First-principles data

PBE against the same structure run on D022 NbNi₃, compare: structure finished: PBE energy relative to the lower-energy structure reported in the trial = 7 meV/atom
PBE against the same structure run on SrPtGe (space group Pnma), compare: structure finished: PBE energy relative to the lower-energy structure reported in the trial = 106 meV/atom
PBE against the same structure run on indium bismuthide (space group P4/nmm, no. 129), compare: structure finished: PBE energy relative to the lower-energy structure reported in the trial = -5 meV/atom